1. the reaction SiH2SiH2* → 2 SiH2* on Si-terminated MnP-type RhSi(011) (axes b < a < c): harmonic transition-state theory on rev-vdW-DF2 (remark: this method missed its lab check on barriers) log10 of the forward rate coefficient in s⁻¹ at 200 °C 6.8, log10 of the forward rate coefficient in s⁻¹ at 300 °C 7.9, log10 of the forward rate coefficient in s⁻¹ at 400 °C 8.8, log10 of the reverse rate constant in s⁻¹ at 300 °C, per site at unit coverages 5.0
2. gas-phase dissociative electron attachment e⁻ + TaMeCl → TaCl + CH3⁻: PBE0-D3(BJ)//ωB97X-D3(BJ) (remark: not checked against measurements; includes a large, rough spin-orbit shift; a ground state's spin is unsure) 0 K thermochemical threshold energy 3.27 eV
3. h-BN (monolayer, free-standing), defect: Cd_B: dielectric-dependent range-separated hybrid r2SCAN (remark: the electrons may not be bound; the conduction band edge is a weakly bound state; such values missed their lab check) transition level ε(2−/1−) measured down from the CBM 0.00 eV
4. reaction Ti(N(CH3)2)2Cl* + AlH(CH3)2Cl* → Ti(N(CH3)2)2(CH3)Cl* + AlH(CH3)Cl* on Al-terminated Al3Ti(110): harmonic transition-state theory on RPBE//rev-vdW-DF2 log10 of the forward rate constant in s⁻¹ at 200 °C, per site at unit coverages -1.2, log10 of the forward rate constant in s⁻¹ at 300 °C, per site at unit coverages 0.9, log10 of the forward rate constant in s⁻¹ at 400 °C, per site at unit coverages 2.5, log10 of the reverse rate constant in s⁻¹ at 300 °C, per site at unit coverages 4.6